formula, system, theory, remark, Bader charge on the attacked P atom [e], AIM charge on the O of the double bond [e], AIM charge on the nitrogen atom from the reactant molecule [e], Bader charge q(H) of the transferred atom [e]
phosphosilicate glass with one P to eight Si (modelled as Si32P4O74), "reaction P=O + NH3 → P(NH2)-OH of one molecule with one P=O bond, at one 1.46 Å bond picked as typical, with the attacked P bonded to O at 1.46, O at 1.55, O at 1.57 and O at 1.57 Å, and the double bond's O to 1 P, with the molecule beside it, before it reacts", r²SCAN+rVV10, the glass is a bond-switching model; other bonds change too, 3.78, -1.49, -1.32, 0.46
borophosphosilicate glass with three B and two P to 14 Si (modelled as Si28B6P4O75), "reaction P=O + NH3 → P(NH2)-OH of one molecule with one P=O bond, at one 1.45 Å bond picked for a low transition state, with the attacked P bonded to O at 1.45, O at 1.56, O at 1.57 and O at 1.58 Å, and the double bond's O to P at 1.45 Å, the 2nd of 2 such, at the transition state", r²SCAN+rVV10, the glass is a bond-switching model, 3.70, -1.40, -1.41, 0.57